{"compound": "Mo2Se3Te", "space_group": "#6", "method": "rMS-RPBEl", "remark": "doubtful: it includes the strain energy of another functional's geometry", "formation energy [eV/atom]": -0.43}
{"compound": "Nb2MoReSe8", "space_group": "#25", "system": "Fe replacing Mo, site fraction 1/4", "method": "LDA", "density of states within about 0.4 eV of the Fermi level [states/eV per atom]": 0.543, "spin polarisation near the Fermi level [%]": -3.14, "net spin moment of the cell [μB]": 1.809, "largest spin moment on one atom [μB]": 1.698}
{"compound": "Mg2CdO3", "space_group": "#9", "method": "HSE06", "formation energy [eV/atom]": -2.12}
{"compound": "Fe2Co4CGe2", "system": "(101)-cut slab, ≈12-Å-thick layer, film plane {111} in the underlying cubic frame, outermost Co exchanged for Rh", "method": "r²SCAN", "computed band gap [eV]": 0.00}
{"compound": "Fe2AlSi", "space_group": "#123", "system": "(110) surface plane, t_film = 11.8 Å", "method": "MGGAC", "work function [eV]": 4.64}
{"compound": "Hf2Ti4In2C", "space_group": "#139", "system": "neutral interstitial Hf, simulation box of 36 atoms", "method": "HISS", "density of states within about 0.4 eV of the Fermi level [states/eV per atom]": 0.534}
{"compound": "Hf4ZrRh", "space_group": "#123", "system": "(110) surface plane, t_film = 4.5 Å", "method": "PBEsol", "work function [eV]": 3.99}
{"compound": "V4Rh", "space_group": "C2/m", "system": "(010) surface, 4.1 Å film", "method": "r²SCAN", "mean distance to the nearest neighbour [Å]": 2.307, "distance between the film's outermost nuclei [Å]": 1.959, "shortest distance between two atoms [Å]": 2.269}
{"compound": "Ba2Al4Si3Ge", "space_group": "#115", "system": "neutral Si monovacancy (5-fold site), vs. pure elements, 30 atoms/cell", "method": "r2SCAN+SOC", "remark": "doubtful: it includes the strain energy of another functional's geometry", "formation energy [eV]": 2.06}
{"compound": "Ru3Ir2Cu2Al3", "space_group": "P-1", "method": "r²SCAN", "density of states within about 0.4 eV of the Fermi level [states/eV per atom]": 0.848}
{"compound": "aluminium(II) oxide", "space_group": "#139", "method": "B3PW91", "volume [Å³/atom]": 12.8}
{"compound": "ScHfCuGa", "space_group": "#216", "system": "neutral Ga-on-Sc antisite, vs. pure elements, 32 atoms/cell", "method": "PET-OMat-S (machine-learned potential)", "formation energy [eV]": 0.77}